Simulation summary

- CaNiO<sub>3</sub> (P6<sub>3</sub>mc): GW (G0W0 from r2SCAN) Z factor at the valence band edge 0.68, spectral weight of the quasiparticle peak at the CBM 0.69
- La4Zr3O12 (P-1): GW (G0W0 from r2SCAN) Z factor at the valence band edge 0.76, spectral weight of the quasiparticle peak at the CBM 0.81
- Ag<sub>2</sub>In<sub>2</sub>TeS<sub>3</sub> (C2): GW (G0W0 from r2SCAN) Z factor at the valence band edge 0.74, spectral weight of the quasiparticle peak at the CBM 0.78
- Cu2MgSiTe3S (Cm): GW (G0W0 from r2SCAN) Z factor at the valence band edge 0.74, spectral weight of the quasiparticle peak at the CBM 0.78
- Cu<sub>2</sub>CdGeTe<sub>2</sub>Se<sub>2</sub> (C2): GW (G0W0 from HSE06) Z factor at the valence band edge 0.75, spectral weight of the quasiparticle peak at the CBM 0.78
- Ag<sub>2</sub>MgGeSe<sub>4</sub> (I-4): GW (G0W0 from r2SCAN) Z factor at the valence band edge 0.76, spectral weight of the quasiparticle peak at the CBM 0.79
- CuZn2GaS4 (I-42m): GW (G0W0 from r2SCAN) Z factor at the valence band edge 0.72, spectral weight of the quasiparticle peak at the CBM 0.80
- BaCu<sub>2</sub>Te<sub>2</sub> (Pnma): GW (G0W0 from r2SCAN) Z factor at the valence band edge 0.74, spectral weight of the quasiparticle peak at the CBM 0.78
- Nb2Co2GaSb (I-42d): GW (G0W0 from r2SCAN) Z factor at the valence band edge 0.74, spectral weight of the quasiparticle peak at the CBM 0.75
- 3R-copper indium oxide: GW (G0W0 from r2SCAN) Z factor at the valence band edge 0.68, spectral weight of the quasiparticle peak at the CBM 0.76
- Cu9SbAs2S12 (I-42m): GW (G0W0 from HSE06) Z factor at the valence band edge 0.72, spectral weight of the quasiparticle peak at the CBM 0.75
- monoclinic Cu₂HgSnTe₃S (No. 8): GW (G0W0 from HSE06) Z factor at the valence band edge 0.73, spectral weight of the quasiparticle peak at the CBM 0.75